formula, symmetry, method, 589 nm absorption coefficient due to k-conserving transitions [per μm], theoretical maximum power conversion efficiency of a 0.5 μm thick solar cell from direct absorption [%]
CuAl5S8, F-43m, r2SCAN shifted to the HSE06 gap, 0.00, 10.5